With r2SCAN+rVV10, we obtain for orthorhombic AgAlCu [Imm2] (remark: doubtful: it includes the strain energy of another functional's geometry) a ΔH$_f$ of -0.1 eV per atom.
With r²SCAN, we obtain for neutral fluorine at an interstitial site in orthorhombic AsGa$_3$N$_2$ [Cmc2$_1$] (36-atom cell) a largest displacement magnitude among host-lattice atoms of 0.330 Å.
Calculations on rhombohedral BInP$_2$ [R3m] with GGA-PBEsol (remark: without LO-TO splitting) yield a highest phonon wavenumber at q = 0 (without LO–TO splitting) of 720 cm-1.
With GGA-PBEsol, we obtain for rhombohedral C$_2$NbSi(11$\bar{2}$0) surface [R3m] (4.8 Å film) a surface energy per unit area of 2.0 J m⁻².
With GGA-PBE, we obtain for monoclinic Al$_5$As$_2$GaP$_4$ [Pm] an average distance d$_{avg}$ from As to the 4 nearest atoms of 2.467 Å and an average distance d$_{avg}$ from P to the 4 nearest atoms of 2.392 Å.
With LDA, we obtain for the (010) surface of marcasite FeTe2 [Pnnm] (9.4 Å film) (remark: doubtful: it includes the strain energy of another functional's geometry) a surface energy per unit area of 1.2 J m⁻².
With GGA-PBE, we obtain for trigonal AsGa$_2$N [P3m1] a lattice parameter along the a axis of 3.645 Å and a cell parameter along the c axis of 24.14 Å.
Calculations on monoclinic BiSSbTe$_2$ [Cm] with LAK yield a computed bandgap of 0.9 eV.
With r2SCAN+rVV10, we obtain for a 2D sheet of hexagonal BN (boron nitride) [P$\bar{6}$m2] (2 layers) (remark: doubtful) an ionization energy of 6.1 eV.
Calculations on monoclinic ordered In$_{0.5}$Ga$_{0.5}$Se [Cm] with GLLB-SC yield an electron band mass of 0.12 m0.
Calculations on Ba1 Ca1 O6 Sn2 [Fm$\bar{3}$m] with r²SCAN yield an electron band mass of 0.22 m0.
With vdW-DF-cx, we obtain for selenium-site sulfur in hexagonal MoSe$_2$Te$_2$W [P$\bar{6}$m2] (1 in 8) (remark: doubtful: it includes the strain energy of another functional's geometry) an energy of substitution of -0.7 eV.
Calculations on gamma-NOTa(100) surface (6.2 Å film) with GGA-PBEsol yield a surface energy per unit area of 0.8 J m⁻².
Calculations on Cs2TiBrICl4 [I4mm] with B3LYP yield a computed min. direct gap of 2.598 eV.
With rVV10, we obtain for the neutral gallium vacancy in trigonal GaIn$_3$SSe$_3$ [P3m1] (32-atom cell, from the pure elements) a ΔE$_f$ of 2.2 eV.
Calculations on monoclinic AlLi$_3$Mo$_2$O$_6$ [C2/m] with LDA yield a V/N of 9 Å3/atom.
Calculations on the neutral antimony vacancy in monoclinic Al$_3$PSb$_2$ [Cm] (30-atom cell) with r²SCAN yield an average outward displacement of the defect's nearest neighbors of -0.232 Å and a largest displacement magnitude among host-lattice atoms of 0.677 Å.
With GGA-PBE, we obtain for a neutral Al vacancy (next to 6 Al and 6 Cu) in η2-AlCu [C2/m] (30-atom cell, Cu-rich) a ΔE$_f$ of 0.6 eV.
With optB88-vdW, we obtain for a 2D sheet of rhombohedral Ga$_2$Se$_2$Te [R$\bar{3}$m] (2 layers) a work function Φ of 5.5 eV.
With LDA, we obtain for a 2D sheet of rhombohedral BiSbSe$_3$ [R3m] (2 layers) a computed min. direct gap of 0.405 eV.
Calculations on SnGeO4 [Cmmm] with GGA-PBEsol yield a lattice parameter along the a axis of 6.450 Å, a unit-cell edge length b of 6.562 Å and a cell parameter along the c axis of 3.060 Å.
With LDA, we obtain for monoclinic NaO$_6$ScSi$_2$ [C2/c] (remark: doubtful: it includes the strain energy of another functional's geometry) a ΔH$_f$ of -3.2 eV per atom.
Calculations on O substituting for N (site 4 of 4) in WMo7N8 [P2/m] (12.5% O) with GGA-PBE yield a DOS within ~0.4 eV of E$_F$ of 0.503 states/eV per atom.
With GGA-PBE, we obtain for the (110) surface of AlSb [F-43m] (10.9 Å film) (remark: doubtful: it includes the strain energy of another functional's geometry) a surface energy per unit area of 0.6 J m⁻².